DFT results

formula & space group & system & functional & remark & result \\
\hline
a free-standing (01-12) film of 8 cation layers cut from α (corundum, R-3c) Ga2O3 & - & indexed on a 5.0 × 5.0 × 13.4 Å cell, bare & one-shot HSE06 on r2SCAN+rVV10 orbitals and geometries & not checked against measurements & surface energy per unit area (mean of both faces) 1.39 J m-2; energy relative to the bulk β (C2/m) phase 361.4 meV per cation; energy of the crystal that it was cut from relative to the bulk β (C2/m) phase 72.4 meV per cation \\
free-standing (110) slab of nonpolar orthorhombic (Pbcn) ZrO₂ with 3 cation layers & - & hkl relative to a 5.0 Å × 5.6 Å × 5.2 Å cell, unpassivated & HSE06 on r2SCAN+rVV10 geometries & not checked against measurements; the Pbcn crystal isn't quite a minimum; it may have no barrier to the lower form; only metastable & surface energy per unit area (mean of both faces) 1.40 J m-2; energy with respect to the bulk monoclinic (P21/c) phase 679.9 meV per cation; size of the vacuum-level shift from one face to the other 0.01 eV \\
a free-standing (001) film of 6 cation layers cut from monoclinic (P21/c) HfO2 & - & with 2 HF taken up on each face per 26 Å² cell & HSE06 on r2SCAN+rVV10 geometries & not checked against measurements & surface energy per unit area (mean of both faces, relative to the crystal and free HF at 0 K) -0.68 J m-2; excess energy over the bulk monoclinic (P21/c) polymorph and free HF molecules at 0 K -187.2 meV per cation; E_ads per HF on the clean slab (negative if exothermic) -1.888 eV \\
a free-standing (001) film of 12 cation layers cut from polar orthorhombic (Pca21) Hf0.5Zr0.5O2 & - & polar axis c, Hf and Zr in alternate planes, with 1 × (OH⁻ added on the positive face and H⁺ added on the negative face) per 26 Å² cell & LDA on r2SCAN+rVV10 geometries & not checked against measurements & surface energy per unit area (mean of both faces, relative to the crystal and free H2O at 0 K) 1.30 J m-2; excess energy over the bulk monoclinic (P21/c) polymorph and free H₂O molecules at 0 K 223.2 meV per cation; bulk energy difference ΔE, parent phase minus monoclinic (P21/c) phase 43.9 meV per cation \\
a free-standing (10-10) film of 6 cation layers cut from wurtzite (P63mc) AlN & - & 2×1 cell, with 1 NH3 taken up on each face per 31 Å² cell & r2SCAN+rVV10 & not checked against measurements & surface energy per unit area (mean of both faces, relative to the crystal and free NH3 at 0 K) 1.26 J m-2; energy relative to bulk wurtzite (P63mc) and isolated NH₃ at 0 K 201.9 meV per cation; E_ads per NH₃ on the clean slab (negative if exothermic) -2.663 eV \\
Ru & No. 194 & (404̄1) surface plane, vicinal surface without reconstruction, (101̄0) terraces ending in two closely spaced planes, edge termination most favoured by PBEsol, whose most undercoordinated atom is 8-coordinate Ru & LDA on rescaled PBEsol geometries & not checked against measurements & surface energy per unit area 3.63 J m-2 \\
RuSi & No. 221 & (210) surface plane, outer planes as cut: Ru/Si/Ru/Si at depths of 0.0/0.7/1.3/2.0 Å & r2SCAN+rVV10//rev-vdW-DF2 & not checked against measurements & surface energy per unit area (at mid-range chemical potentials) 2.73 J m-2 \\
WSi₂ & - & (3 2 1̄) face, C11b structure, unreconstructed, vicinal to (110), second lowest-energy edge termination in PBEsol at midway chemical potentials, whose least coordinated atom is Si with 5 neighbours, with 1 more Si atom per period than the crystal and its terraces would have & LDA on rescaled PBEsol geometries & not checked against measurements & surface energy per unit area (chemical potentials midway between the pure elements' limits) 2.73 J m-2 \\